Computed values

| Crystal | Space group | Case | Method | Remark | Result | experiment |
|---|---|---|---|---|---|---|
| NiCu2Al2 | Cm | (010) surface, 3.5 Å film | optB86b-vdW | doubtful: it includes the strain energy of another functional's geometry | surface energy per unit area 1.80 J/m² | - |
| Li3Lu3Se5S | Cm | - | HSE06 hybrid DFT | - | theoretical bandgap energy 2.55 eV | - |
| BaPd2Au | R-3m | (11-20) surface, 4.6 Å film | DFT (PBEsol) | - | density of states N(E) averaged over approximately E_F ± 0.2 eV 0.531 states/eV per atom | - |
| Fe₄Pt₅ | #139 | - | r2SCAN meta-GGA | - | atomic volume 14.2 Å^3/atom | - |
| ScAgSe2 | P212121 | (001) surface, 19.6 Å film | r2SCAN-L | - | theoretical bandgap energy 1.10 eV | - |
| Zr₂PbC | #194 | (112̄0) slab, 5.1 Å thin film | DFT (PBEsol) | - | surface energy per unit area 1.99 J/m² | - |
| Hg3S2Te | Cc | (010) surface, 13.0 Å film | r2SCAN meta-GGA | - | mean NN distance 2.566 Å; z_max − z_min of the slab's atomic positions 11.49 Å; smallest interatomic separation 2.495 Å | - |
| In2Ga2N3As | P3m1 | (11-20) surface, 3.5 Å film | DFT (PBEsol) | - | E_vac − E_CBM 3.77 eV | - |
| YRuIrB₂ | #119 | point defect Pt_Ru, substituted fraction x = 1/5 | r2SCAN meta-GGA | - | substitutional energy -0.21 eV | - |
| Cu₄Si₂Te₃Se₃ | #1 | - | HSE06 hybrid DFT | - | D_calc 5.467 g/cm³; mean NN distance 2.388 Å; unit-cell edge length a 6.943 Å; b 7.028 Å; unit cell dimension c 7.015 Å; average nearest-neighbor distance around Se (CN = 4) 2.416 Å | - |
| Nb₂WCN₂ | #187 | - | r2SCAN-L | - | density of states N(E) averaged over approximately E_F ± 0.4 eV 0.241 states/eV per atom | - |
| In₂GaTe₃ | #139 | (100) slab, 4.3 Å thin film | r2SCAN meta-GGA | - | density of states N(E) averaged over approximately E_F ± 0.2 eV 0.390 states/eV per atom | - |
| ordered GeTe₀.₇₅Se₀.₂₅ | #166 | - | rVV10 | - | atomic volume 29.0 Å^3/atom | - |
| Mg3HgZn2Te6 | P3m1 | neutral Zn vacancy (site 2 of 2), 36-atom cell | r2SCAN meta-GGA | - | mean radial displacement of the defect's first coordination shell (positive outward) 0.068 Å; maximum atomic displacement in the host lattice 0.307 Å | - |
| CaBi₂O₄ | #12 | - | r2SCAN meta-GGA | - | bulk elastic modulus 52 GPa | - |
| chromium selenide bromide | #59 | - | DFT-LDA | without LO-TO splitting | top zone-centre optical mode 301 1/cm | - |
| CoCuAl₄ | #156 | point defect Si_Al (next to 9 Al and 3 Cu), substituted fraction x = 1/16 | DFT (PBEsol) | - | substitutional energy 0.32 eV | - |
| Zr2GaSe4 | P2/m | - | DFT (PBEsol) | - | atomic volume 25.1 Å^3/atom | - |
| Ta2RuNiSi2 | R3m | - | HISS | - | theoretical bandgap energy 1.40 eV | - |
| ordered In₀.₂Ga₀.₈As | #8 | - | HSE06 hybrid DFT | - | unit-cell edge length a 13.52 Å; b 4.076 Å; unit cell dimension c 9.991 Å; D_calc 5.323 g/cm³; mean NN distance 2.475 Å; ∠(a, c) of the conventional cell 119.4 ° | - |
| Ba₂GeTe₅ | #8 | point defect V_Ge (q = 0), 32-atom supercell | r2SCAN meta-GGA | - | density of states N(E) averaged over approximately E_F ± 0.4 eV 0.183 states/eV per atom | - |
| KF | Pm-3m | (110) surface, 13.5 Å film | DFT-LDA | - | E_vac − E_VBM 5.80 eV | KF (Fm-3m): ionisation energy 10.44 eV (photoelectric threshold) |
| HfZrS₂Se₂ | #6 | two-dimensional crystal, number of layers: 1 | r2SCAN+D3(BJ) | doubtful | E_vac − E_CBM 5.04 eV | - |
| Sc₅In₂Al | #139 | (100) slab, 8.9 Å thin film | r2SCAN+D3(BJ)-ATM | - | density of states N(E) averaged over approximately E_F ± 0.2 eV 1.292 states/eV per atom | - |